Computed values

r2SCAN+rVV10 run on bare Ru(0001) surface, reaction [C4H7O]* + MoCl5 → Cl* + [C4H7O]MoCl4* at a full inhibitor layer of butanal (bound by butanal → C4H7O* + ½ H2; 3.8 per nm²), 1.57 nm² periodic slab model (remark: not checked against measurements) finished: reaction energy (from the separated reactants to the adsorbed products) = -3.46 eV
rev-vdW-DF2//r2SCAN+rVV10 run on bare W(110) surface, reaction C5H13O2Si* + H2O → C5H14O2Si + OH* at a full inhibitor layer of trimethoxy(propyl)silane (bound by Si(nPr)(OMe)3 → SiC5H13O2* + CH2O* + ½ H2; 2.0 per nm²), 1.48 nm² periodic slab model (remark: r2SCAN+rVV10 missed its lab check on layers' densities and losses; the reference surface relaxed to a lower form) finished: reaction energy (from the separated reactants to the separated products) = 0.72 eV